Simulation summary

| Formula | Symmetry | Case | Method | Result | measured |
|---|---|---|---|---|---|
| PbAl2ZrO6 (lead aluminum zirconium oxide) | R32 | - | PBE0@PBE | theoretical direct gap Eg,dir 5.111 eV | - |
| Ag4Ba3CaF4Se2Te2 | I4mm | - | PBEsol+D3(BJ) | theoretical direct gap Eg,dir 1.072 eV | - |
| BrCl2Li2Rb | Immm | uniaxial strain ε = +1.6% along [010] | r²SCAN+rVV10 | theoretical direct gap Eg,dir 5.600 eV | - |
| Ba2La2S5 | Ima2 | - | BLYP | theoretical direct gap Eg,dir 2.167 eV | - |
| HgI2 (mercury iodide) | C2/m | lattice parameters set to CdI2 values | GW (G0W0@r²SCAN) | theoretical direct gap Eg,dir 2.157 eV | unstrained HgI2 (P42/nmc): band gap 2.14 eV (300 K) |
| Tl2BaPb2Te4 | C2/m | - | AM05 | theoretical direct gap Eg,dir 0.774 eV | - |
| C10F8 | P21/c | at 1 GPa | HSE06+D3 | theoretical direct gap Eg,dir 4.040 eV | - |
| BaMgO2 | P4/nmm | - | MS2 | theoretical direct gap Eg,dir 3.150 eV | - |
| AuF6P | F-43m | - | r²SCAN | theoretical direct gap Eg,dir 2.266 eV | - |
| CaC2 | I4/mmm | +4.5% biaxial strain in the (001) plane | GW (G0W0@LDA) | theoretical direct gap Eg,dir 4.629 eV | - |
| K2Rb2SiSnZn2 | Amm2 | - | SCAN0 | theoretical direct gap Eg,dir 1.698 eV | - |
| AsBrPbSr | R3m | - | HSE | theoretical direct gap Eg,dir 1.811 eV; median of the optical transition energies 4.536 eV | - |
| BaZrS4 | C2/c | - | GLLB-SC | theoretical direct gap Eg,dir 3.389 eV | - |
| Ge3Si8Sn9 | C2 | - | HSE | theoretical direct gap Eg,dir 0.438 eV | - |
| AlIn5P5Sb | Pmm2 | - | GGA-PBEsol | theoretical direct gap Eg,dir 0.253 eV | - |
| Mg4CdHgS6 (magnesium cadmium mercury sulfide) | P1 | - | MN15-L | theoretical direct gap Eg,dir 2.844 eV | - |